HgZn6Te7 (P1), As substitutional on Te (As_{Te}) (site 1 of 7), 1 in every 14 substituted; r2SCAN+SOC (remark: doubtful: it includes the strain energy of another functional's geometry); substitution energy 0.89 eV
Y2Pt2Bi (P4/mbm), (100) surface, 11.8 Å film; HSE03+SOC; calculated band gap 0.00 eV
Sc4InGa3N8 (P3m1), neutral N monovacancy (V_{N}) (site 8 of 8), 48-atom supercell; DD-r2SCANH; calculated gap between filled and empty levels 1.236 eV; net spin moment of the cell 1 μB; largest spin moment on one atom 0.104 μB
TiHfCN (P4/mmm); PET-OMAD-S (machine-learned potential); energy of formation -1.49 eV/atom